formula & system & functional & remark & result \\
\hline
ZrSSe/SnS₂ heterobilayer (ZrSSe on top, ordered Se-Zr-S from the bottom) under interlayer sliding from AbC AbC to AbC BcA stacking & stacking written from the bottom layer up, anion sites capitalized, lattice mismatch fully accommodated by strain & rev-vdW-DF2 & not checked against measurements; sensitive to the choice of valence shells & binding energy between the layers in AbC AbC stacking 19.20 meV/Å^2; Eb for sliding from AbC AbC stacking 28.96 meV per unit cell; sliding barrier normalized by interface area, out of AbC AbC stacking 2.450 meV/Å^2; barrier for layer sliding away from the AbC BcA registry 8.21 meV per unit cell; max. interlayer shear stress τ_max leaving AbC AbC stacking order 500 MPa \\
4-layer stack of GaS in AbbA CaaC AccA CbbC stacking & stacking listed bottom to top, anions in uppercase & rev-vdW-DF2 & not checked against measurements; this method probably binds layers somewhat too strongly & layer-layer binding energy per vdW interface 15.84 meV/Å^2 \\
a 5-layer stack of WSe2 in AbA CaC AbA CaC AcA stacking & sites lettered from the bottom, anions in capitals & rev-vdW-DF2 & not checked against measurements; sensitive to the choice of valence shells & layer-layer binding energy per vdW interface 22.63 meV/Å^2 \\
bilayer of GaSe-type Ga2SSe (Se-Ga-Ga-S from the bottom) on PtSe2 sliding from AbC AbbA to AbC BccB stacking & stacking written from the bottom layer up, anion sites capitalized, lattice mismatch fully accommodated by strain & r²SCAN+rVV10 & not checked against measurements & interlayer binding energy (in AbC BccB stacking) 16.65 meV/Å²; E_barrier for interlayer sliding out of AbC BccB stacking 16.90 meV per unit cell; sliding barrier per area (out of AbC BccB stacking) 1.445 meV/Å²; per-cell sliding energy barrier out of AbC AbbA stacking 12.28 meV per unit cell \\
a bilayer of α-In2Se3-type Al2Se3 (fourfold side down) sliding from AbBcA BcCaB to AbBcA CaAbC stacking & sites lettered from the bottom, anions in capitals & rev-vdW-DF2 & not checked against measurements; rough, as the gap is nearly or fully closed; sensitive to the choice of valence shells & interlayer binding energy (in AbBcA BcCaB stacking) 17.15 meV/Å²; peak interlayer shear stress (out of AbBcA BcCaB stacking) 324 MPa \\
bilayer of PtSSe (Se-Pt-S from the bottom) on H-MoTe2 sliding from AbA BaC to AbA CbA stacking & stacking written from the bottom layer up, anion sites capitalized, lattice mismatch fully accommodated by strain & DFT-LDA & not checked against measurements; the LDA lacks long-range dispersion & interlayer Eb (AbA BaC) 13.75 meV/Å^2 \\
a 5-layer stack of BN in Ab Bc Cb Ac Ca stacking & sites lettered from the bottom, anions in capitals & rev-vdW-DF2 & not checked against measurements; this method probably binds layers somewhat too strongly & layer-layer binding energy per vdW interface 21.22 meV/Å^2 \\
MoS₂ (3 layers, stacking AbA/BaB/AbA) & stacking listed bottom to top, anions in uppercase & rev-vdW-DF2 & not checked against measurements; this method probably binds layers somewhat too strongly & layer-layer binding energy per vdW interface 22.74 meV/Å^2 \\